O vacancy with added Cl near the amorphous Al₂O₃/amorphous InGaZnO₄ interface, 0.7 Å into the amorphous InGaZnO4 from interface 2; HSE06 hybrid DFT (remark: one site in one model; not checked against measurements); binding energy Eb referenced to an isolated Cl atom, positive for a bound state, with the defect charge unchanged at +1: 4.81 eV
O vacancy with added Cl near the amorphous SiO₂/amorphous InGaZnO₄ interface (model 2), 6.6 Å into the amorphous InGaZnO4 from interface 1; HSE06 hybrid DFT (remark: one site in one model; a nearby site is lower; a lower state of another sort isn't counted; a lower structure may be missing; not checked against measurements); Eb(Cl) at EF = EV of a-InGaZnO₄ (vs. free Cl atom, Eb > 0 means bound): 1.67 eV; dissociation energy for release of a free Cl atom, EF at midgap of a-InGaZnO₄: 2.98 eV